Computed values

Q: What does ωB97X-D3(BJ) give for gaseous Ni(Me-amd)2⁺ (doublet, cation of: bis(N,N'-dimethylacetamidinato)nickel)?
A: The shortest Ni-N distance (center to ligand) is 1.850 Å, the longest Ni-N distance (center to ligand) is 1.864 Å, the smallest N-Ni-N angle is 70 degrees and the largest N-Ni-N angle is 179 degrees.